Calculated properties

Formula, Space group, Case, Theory, Remark, Result
cubic C₁₂O₁₂Ru₄S₄, "I4̄3m, No. 217", at 1.5 GPa, rVV10, without LO-TO splitting, highest optical phonon frequency at Γ 2071 cm⁻¹
tetragonal Li₂SiTe₄Zn, "I4̄, No. 82", -, r2SCAN, -, bulk modulus K 30 GPa
triclinic C₂₂H₁₈O₂, "P1̄, No. 2", at 0.5 GPa, rev-vdW-DF2, doubtful, mh* (harmonic average over directions) 3.807 m_e
tetragonal Au₅NiP, "P4/mmm, No. 123", -, LDA (VWN), -, D(E) averaged from about 0.2 eV below to about 0.2 eV above EF 0.598 states/eV per atom
cubic Ir₂Si, "Fm3̄m, No. 225", -, HSE06, -, D(E) averaged from about 0.2 eV below to about 0.2 eV above EF 0.593 states/eV per atom; average vF 8.384 10⁵ m/s
rhombohedral CaCl₆Ti, "R3̄, No. 148", -, PBEsol, -, GH 12.30 GPa; VRH Young's modulus 30.27 GPa; elastic constant C11 32.99 GPa; elastic constant C12 5.20 GPa; elastic constant C13 14.31 GPa
monoclinic GeSiTi, "P2/c, No. 13", "-4.5% biaxial strain in the (010) plane, other dimensions held", PET-OMAD-S (machine-learned potential), -, energy relative to the unstrained structure 61.66 meV per atom; average of the two in-plane principal stresses (tension taken as positive) -17.02 GPa
rhombohedral In₇Te₁₀, "R32, No. 155", +1.5% biaxial strain in the (0001) plane, r2SCAN, -, energy relative to the unstrained structure 1.379 meV per atom; average of the two in-plane principal stresses (tension taken as positive) 0.400 GPa
rhombohedral Cd₆S₅Se, "R3m, No. 160", at 1 GPa, r2SCAN, -, volume 25.6 Å3/atom
rhombohedral FeHf₂Re₃, "R3̄m, No. 166", -, r2SCAN, doubtful: it includes the strain energy of another functional's geometry, heat of formation -0.40 eV atom⁻¹
cubic xenon, "Fm3̄m, No. 225", at 8 GPa, rev-vdW-DF2, -, me* 0.41 m_e
tetragonal AlCrPt₂, "P4/mmm, No. 123", on the lattice of CrPt2Ga, r2SCAN, -, mean NN distance 2.726 angstrom; mean distance d_avg of the 12 nearest atoms from the Al site 2.757 angstrom